BaMgCd4P4 (P-3m1) by HSE06 -> calculated direct gap Eg^dir 1.23 eV, calculated band gap with SOC 1.11 eV
Li2AuAlSb2 (I-42d) by HSE06 -> calculated direct gap Eg^dir 0.86 eV, D_calc 6.20 g/cm³
ordered Sb2Se0.75S2.25 (P-1) by HSE06+D3 -> calculated direct gap Eg^dir 1.63 eV, calculated band gap with SOC 1.53 eV, D_calc 5.28 g/cm³, formation energy with respect to competing phases 3 meV/atom
Sr3TlGa4Al3Ge16 (P-43n) by r2SCAN -> calculated direct gap Eg^dir 0.41 eV
Cs2Pd3Te4 (Fmmm) by HSE06 -> calculated direct gap Eg^dir 1.57 eV, calculated band gap with SOC 1.23 eV, D_calc 5.75 g/cm³, formation energy with respect to competing phases -68 meV/atom
Na2Zn4W4SiO16F6 (C2/m) by r2SCANh -> calculated direct gap Eg^dir 4.51 eV, calculated band gap with SOC 4.37 eV, D_calc 6.44 g/cm³, formation energy with respect to competing phases 36 meV/atom
wurtzite BSb by HSE06 -> calculated direct gap Eg^dir 1.97 eV
SiC (Pbca) by HSE06 -> calculated direct gap Eg^dir 3.28 eV, D_calc 3.20 g/cm³, formation energy with respect to competing phases 41 meV/atom [experimental value: SiC (3C, F-43m): smallest direct gap 6.0 eV (298 K); SiC (phase not stated): density 3.21 g/cm³ (platelets)]
SrSe3 (Aea2) by HSE06 -> calculated direct gap Eg^dir 1.08 eV
MgZnNi3O8 (R-3m) by HSE06 -> calculated direct gap Eg^dir 2.64 eV, D_calc 4.79 g/cm³, formation energy with respect to competing phases 199 meV/atom
Cs2HgSnTe4 (Fddd) by r2SCAN+rVV10 -> calculated direct gap Eg^dir 1.11 eV
cubic CaIn2S4 by HSEsol -> calculated direct gap Eg^dir 2.77 eV, D_calc 3.91 g/cm³, formation energy with respect to competing phases 66 meV/atom [experimental value: optical gap 2.03 eV (powder, direct, hydrothermal microspheres, UV-Vis DRS Tauc plot), density 4.198 g/cm³ (spinel, X-ray density)]